Calculated properties

- gaseous Mg(OH)2, name: dihydroxomagnesium: ωB97M-V//ωB97X-D3(BJ) Mg 3s component of the MO hosting the attached electron after geometry relaxation of the anion 53 %, O 2p component of the MO hosting the attached electron after geometry relaxation of the anion 7 %, proportion of the added electron's orbital lying outside the occupied shells of the free atoms at the optimized anion geometry 36 %, root-mean-square orbital radius r_rms of the excess electron (relaxed anion) 2.9 angstrom
- gaseous MgHCl, name: chlorohydridomagnesium: ωB97M-V//ωB97X-D3(BJ) Mg 3s component of the MO hosting the attached electron after geometry relaxation of the anion 45 %, H 1s component of the MO hosting the attached electron after geometry relaxation of the anion 16 %, Cl 3p component of the MO hosting the attached electron after geometry relaxation of the anion 4 %, proportion of the added electron's orbital lying outside the occupied shells of the free atoms at the optimized anion geometry 34 %, root-mean-square orbital radius r_rms of the excess electron (relaxed anion) 2.5 angstrom